Computed values

Crystal	System	Theory	Remark	Result
4H-SiC	Sc–C defect pair (Sc_Si–C_i), 4H polytype, charge 0, spin 1/2, on the quasi-cubic site of Si, about Cs symmetry, nucleus: Si with 4 C at 1.75 to 1.86 Å, 2.82 Å from the atom with the most spin	r2SCAN on HSE06 geometries	-	net spin on the atom (in its Voronoi cell) 0.056 electrons
bilayer of GaSe-type GaInS2 (S-In-Ga-S from the bottom) on GaSe in AbbA BaaB stacking	sites lettered from the bottom, anions in capitals, strained to a common lattice	HSE06-D3(BJ) on r2SCAN+rVV10 geometries	not checked against measurements	electrostatic potential step (vacuum above minus below) 363.7 mV